Computed values

Formula; Symmetry; Case; Theory; Remark; Result
Li₂TiMoO₆; R3, #146; on the lattice of Li2SnMoO6; DFT-PBE; -; "mean nearest-neighbour distance 1.880 Å; mean bond length between the Ti site and its 6 nearest neighbours 2.033 Å"
LaGa2; P6/mmm; on the lattice of YGa2; DFT-PBE; -; "mean nearest-neighbour distance 2.685 Å; mean bond length between the La site and its 12 nearest neighbours 3.188 Å"
InSbSeTe₂; Cm, #8; on the lattice of BiSbSeTe2; PBE+D3(BJ); -; "mean nearest-neighbour distance 2.874 Å; mean bond length between the In site and its 6 nearest neighbours 2.985 Å"
ZrAl2Sn; Pmm2; +2% uniaxial strain along [100]; DFT-PBE; doubtful: the differences between the cells may be largely numerical noise or rounding; "mean nearest-neighbour distance 2.968 Å; shortest Al–X distance (X in the first shell) 2.952 Å"
BAlSb₂; P-4m2, #115; +2.4% uniaxial strain along [110], other dimensions held; DFT-PBE; -; "mean nearest-neighbour distance 2.464 Å; shortest B–X distance (X in the first shell) 2.402 Å; maximum first-shell bond length around boron 2.402 Å"
Li₂TaNbO₆; R3, #146; +2% biaxial strain in the (0001) plane, other dimensions held; DFT-PBEsol; -; "mean nearest-neighbour distance 1.951 Å; shortest Ta–X distance (X in the first shell) 1.913 Å; maximum first-shell bond length around tantalum 2.095 Å"
Y₂PdInGe₄; P4/mmm, #123; on the lattice of Y2PdInSn4; DFT-PBEsol; -; "mean nearest-neighbour distance 3.098 Å; mean bond length between the Ge site and its 12 nearest neighbours 3.186 Å"
SnGeSb₂Te₅; R3m, #160; -3.6% biaxial strain in the (0001) plane, other dimensions held; r2SCAN+rVV10; -; "mean nearest-neighbour distance 2.929 Å; shortest Sn–X distance (X in the first shell) 2.905 Å; maximum first-shell bond length around tin 2.905 Å"
HfSn₂S₅Se; -; free-standing 2D crystal, +2.4% biaxial strain in its plane; DFT-PBEsol; -; "mean nearest-neighbour distance 2.574 Å; z_max − z_min of the atomic positions 3.010 Å; shortest Sn–X distance (X in the first shell) 2.573 Å; maximum first-shell bond length around tin 2.681 Å"
Co₂Ni₂GeSi₃; Pm, #6; on the lattice of Co2Pt2GeSi3; DFT-PBEsol; -; "mean nearest-neighbour distance 2.337 Å; mean bond length between the Ni site and its 10 nearest neighbours 2.606 Å"
cubic perovskite cadmium titanate; -; on the lattice of EuTiO3; DFT-PBE; -; "mean nearest-neighbour distance 2.127 Å; mean bond length between the Cd site and its 12 nearest neighbours 2.777 Å"
GaSbSeTe2; -; sheet; DFT-PBE; -; "mean nearest-neighbour distance 2.864 Å; z_max − z_min of the atomic positions 6.669 Å; lattice constant a 4.105 Å; mean bond length between the Ga site and its 6 nearest neighbours 2.826 Å"